Within HSE06-D3(BJ)//r²SCAN+rVV10, the reaction Ga(CH3)3(g) + H* → Ga(CH3)2* + CH4(g) (exchange with a surface group; the two bonds swap partners) at a surface Si atom on H-passivated Si(110) (1.25 nm² cell) (remark: its k-points omit Γ, so the gap may be too wide) is found to have a post-reaction slab LUMO (vs. vacuum, any volatile product removed) of -2.88 eV. Within HSE06-D3(BJ)//r²SCAN+rVV10, the etch step (*O)SiF3 + H2(g) → *OH + SiHF3(g) (H2 breaking the last Si-O back bond; once the site has reacted with 2 HF) on a-SiO2 surface with OH coverage of 4.1 nm⁻² (at the Si that starts bonded to F at 1.56, F at 1.57, F at 1.57 and O at 1.60 Å, whose 1.60 Å bond breaks, 1.45 nm² cell) (remark: one patch of a glass that a learned potential made; one site of one small amorphous model; the surface is metastable, as it has a lower form) is found to have an E_LUMO of the reacted slab (E_vac = 0, any gas product removed) of -1.56 eV.